Within HISS, O-vacancy defect near the interface of an amorphous HfO2 film on amorphous In3GaZn2O8 (at a depth of 6.4 Å in amorphous In3GaZn2O8 from interface 1) (remark: one site in one model; a metastable level in HSE06; the glass itself may hold the carrier; the same calculation in HSE06 missed its lab check) is found to have a (+1/0) charge transition level above the VBM of amorphous In3GaZn2O8 of 2.44 eV.